formula & space group & case & theory & result \\
\hline
(101) Ru$_5$SnTi$_4$ surface & P4/mmm & film thickness 9.0 Å & vdW-DF-cx & calculated electronic band gap 0.00 eV \\
(101) Ba$_9$In$_4$ surface & I4/m & film thickness 5.4 Å & r2SCAN & electronic density of states near the Fermi level (within about 0.2 eV) 0.768 states/eV per atom \\